Simulation summary

With r²SCAN+rVV10, we obtain for HgZnO2 in R-3m a total magnetic moment per atom of 0.00 μ_B/atom.

With a search for hops corrected in HSE06 (with a learned potential, which alone relaxed some or all structures), we obtain for Ca3V2O8 in No. 167 (ion: Cu, by: interstitial, directions: 1) a HSE06 migration barrier of interstitial Cu along the lowest-energy path of 3.21 eV.

With r²SCAN, we obtain for Lu2Mo3O12 in No. 15 a heat of formation of -2.70 eV atom⁻¹.

With r²SCAN, we obtain for Ti2VC3 in No. 194 a largest atomic magnetic moment of 0.41 Bohr magnetons, a μ0M of 0.12 T, an absolute value of the spin polarization at EF of 8 % and a FM stabilisation energy against the most favourable competing order of 11 meV per magnetic atom.